Calculated properties

DFT-r2SCAN run on Al-Sc compound Al3Sc (Pm-3m, No. 221), L12 structure, in shear on (001) along [100], other stresses relaxed finished: relative volume change at 1.4% shear strain = 0.0 %, relative volume change at 3.5% shear strain = 0.1 %, relative volume change at 7% shear strain = 0.5 %, relative volume change at 10.5% shear strain = 1.2 %, relative volume change at 14% shear strain = 2.2 %, relative volume change at 17.5% shear strain = 3.3 %
rev-vdW-DF2 run on solid Al2(tBu)4(C2H5N2)(NH2) (C2H5N2 has SMILES C=N[N-]C), molecular crystal, space group P21/c, 4 formula units per primitive cell (remark: this method missed its lab check on differences between like compounds; this functional's sublimation energies depend on the pseudopotentials) finished: magnitude of the static lattice energy (vibrations neglected) = 129.3 kJ mol⁻¹, heat of sublimation at 298 K (approximated as static energy − 2RT) = 124.4 kJ mol⁻¹, rigid-molecule static sublimation energy (in-crystal molecular geometry) = 135.6 kJ mol⁻¹, molecular relaxation energy (gas-phase minimum minus isolated molecule at its crystal geometry) = -6.3 kJ mol⁻¹
DFT-r2SCAN run on substitutional Ta on Si sites at the (112)[1-10] symmetric tilt grain boundary of C11b-WSi2, substituting on the most open Si site, one solute atom per 0.82 nm² (remark: not checked against measurements) finished: segregation energy from substitutional solution in the WSi2 bulk (negative when the solute is bound) = -0.85 eV
DFT-r2SCAN run on indium phosphide (InP), oxygen-silicon pair (O(P)–Si(In)), in its lowest form at each charge finished: relaxation volume (charge state +2, electron reservoir at the VBM) = -12.2 Å3, relaxation volume (charge state +2, electron reservoir at the CBM) = 15.2 Å3, biaxial strain coefficient of the defect formation energy ((001) plane, tensile positive), lowest value over all orientations, charge state +2, Fermi energy at the valence-band edge = 16 meV/%, largest (most positive) strain derivative of the formation energy among defect orientations, (001) biaxial tension, charge state +2, Fermi level at the valence band maximum = 109 meV/%, strain sensitivity of the defect formation energy under [110] uniaxial tensile stress, signed minimum over orientations (q = +2, Fermi level at VBM) = -9 meV/%, max ∂E_form/∂ε for [110] uniaxial stress, tension positive, maximum taken over orientations, charge state q = +2, ε_F = VBM = 87 meV/%
rev-vdW-DF2 run on (111) face of bare rhodium, ordered monolayer of the amine C4H11N (R-NH2 → RNH2*, R = butyl), 4.6 molecules per nm², 2 per cell finished: gauche defect count of the molecular tails = 0 per cell, average number of molecule–surface bonds = 1 per molecule, mean bonding distance between nitrogen in the molecule and rhodium in the surface = 2.16 Å
r2SCAN+rVV10 run on vitreous ZrSiO4, reaction Si-O + H2 → Si-H + H-O of one molecule with one Si-O bond, at one 1.67 Å bond picked for a low product, with the attacked Si bonded to 4 O, and the leaving O to 1 Si and 2 Zr at angles of 98° and 105° to the bond, in the product (remark: a learned potential made the glass) finished: internuclear distance r between the attacked silicon and the leaving oxygen = 2.76 Å, separation between the Si under attack and the incoming molecule's attacking H = 1.47 Å, H–H separation between the attacking and transferring atoms of the molecule = 2.76 Å, distance between the leaving O and the transferred H = 0.98 Å
binary-encounter-Bethe (BEB) theory on G0W0 levels//ωB97X-D3(BJ) run on gaseous Mo(OH)3, name: trihydroxomolybdenum (remark: not checked against measurements) finished: total electron ionization cross section at 70 eV = 11.8 Å², total electron ionization cross section at 100 eV = 11.8 Å², total electron ionization cross section at 200 eV = 9.90 Å², total electron ionization cross section at 500 eV = 6.08 Å², total electron ionization cross section at 1000 eV = 3.75 Å²
r2SCAN with semicore states run on non-crystalline Ga-Zn oxide of metal composition Ga:Zn = 2:1, O atom (bonded to 3 Ga at 1.87 to 1.92 Å), defect-free, quenched sample 6 (remark: such values missed their lab check; a learned potential made the glass) finished: oxygen-17 quadrupolar coupling C_Q = 6.69 MHz
DD-r2SCAN run on β-Ga2O3 (C2/m, No. 12), titanium-vacancy pair (Ti(Ga)–V(O)), on the Ga site with 6 O neighbours at a mean 2.00 Å and the O site with 4 Ga neighbours at a mean 2.01 Å, net spin 1 μB at charge +2 and 0 μB at charge +1, in a metastable form at charge +1 (remark: one charge is never the lowest (negative U); it has rearranged away from the named sites; the pair isn't bound at some charges; the host also self-traps holes; such values missed their lab check) finished: photon energy of vertical emission on hole capture at charge +1, if radiative = 1.99 eV
r2SCAN + T-matrix and Boltzmann transport run on zinc telluride (ZnTe), arsenic-on-zinc substitution (As(Zn)), charge +1, no free-carrier scattering (remark: this method missed its lab check on dopants that give free carriers; the defect's scattering is probably a little low) finished: lattice thermal conductivity at room temperature for a defect concentration of 1 × 10¹⁷ cm⁻³ = 18.0 W/m·K, lattice thermal conductivity at room temperature for a defect concentration of 1 × 10¹⁸ cm⁻³ = 17.6 W/m·K, lattice thermal conductivity at room temperature for a defect concentration of 1 × 10¹⁹ cm⁻³ = 15.0 W/m·K, lattice thermal conductivity κ_L (300 K, 1e20 defects/cm³) = 8.85 W/m·K, lattice thermal conductivity (LTC) with 1 × 10^21 defects/cm^3 at room temperature = 3.54 W/m·K
transition-state theory on RPBE with PBEsol's prefactor run on single Zr adatom at an A step (with a square microfacet) of Hf(0001) (remark: the same calculation in r2SCAN+rVV10 missed its lab check on barriers; the slab's magnetism may be an artefact) finished: periphery-diffusion hopping rate per path along the foot of the step at 25 °C = 180 s⁻¹, periphery-diffusion hopping rate per path along the foot of the step at 100 °C = 21000 s⁻¹, periphery-diffusion hopping rate per path along the foot of the step at 250 °C = 4.6e+06 s⁻¹, periphery-diffusion hopping rate per path along the foot of the step at 400 °C = 9.2e+07 s⁻¹
PBEsol on HSE06 geometries run on h-BN (P6_3/mmc, No. 194), magnesium-hydrogen pair (Mg(B)–H(i)), at the measured lattice, charge -1, spin 1/2, about Cs symmetry, nucleus: Mg with 4 N at 1.95 to 2.25 Å and 1 H at 2.07 Å, part of the defect, 2.36 Å from the atom with the most spin (remark: this charge is never the stable one) finished: e²qQ/h for ²⁵Mg = 15.8 MHz, Voronoi atomic spin population ρ = 0.166 electrons
r2SCAN+rVV10 run on hydrogen-covered GaN(0001), neutral Sb atom on N's site, H on three top atoms in four, 1.05 nm² cell (remark: this method missed its lab check; includes a rearrangement of the surface; other bonds change too) finished: segregation energy, 6th atomic layer → 2nd atomic layer (negative = favourable) = -5.15 eV
optB88-vdW on rev-vdW-DF2 geometries run on bare rutile GeO2(110), ordered monolayer of the phosphonic acid C12H27O3P (R-PO(OH)2 → RPO3H* + H*, R = dodecyl, H* on a surface anion) (remark: not checked against measurements; sensitive to the slab's thickness; a small difference, which magnifies errors; at one density or more, not every molecule is bonded to the surface; at one density or more, a proton has passed between the heads, so the equation gives their average form) finished: incremental reaction energy per added molecule (3.74 → 4.20 nm⁻², negative if exothermic) = -2.0 eV
LAK on r2SCAN geometries run on amorphous indium gallium zinc oxide with an atomic ratio of In:Ga:Zn = 2:1:3, O atom (bonded to 2 In and 1 Zn; 2.92 Å from the defect) at interstitial H (charge -1; as a hydroxyl; nearest metals Zn at 2.6 Å, Zn at 2.6 Å, In at 2.6 Å, In at 2.8 Å and In at 2.8 Å) (remark: such values missed their lab check; a learned potential made the glass; it may ionize in a larger cell; metals trap two of the electrons, and in HSE06 such forms are almost never as stable as charge +1; includes a lasting rearrangement of the glass) finished: oxygen-17 quadrupolar coupling C_Q = 4.65 MHz
DD-r2SCAN run on monoclinic HfO2, tungsten-vacancy pair (W(Hf)–V(Hf)), net spin 2 μB at charge +2 and 1 μB at charge +1 (remark: the same atoms are lower as another defect; the pair isn't bound at some charges; such values missed their lab check) finished: Franck–Condon shift d_FC in charge state +2, from the geometry of charge state +1 = 1.49 eV, Huang-Rhys parameter for charge state +2, from the relaxed geometry of charge state +1 = 46, effective harmonic phonon energy of the q = +2 potential energy curve in the +2/+1 configuration coordinate diagram = 28 meV, Franck–Condon shift d_FC in charge state +1, from the geometry of charge state +2 = 1.67 eV, Huang-Rhys parameter for charge state +1, from the relaxed geometry of charge state +2 = 51, effective harmonic phonon energy of the q = +1 potential energy curve in the +2/+1 configuration coordinate diagram = 29 meV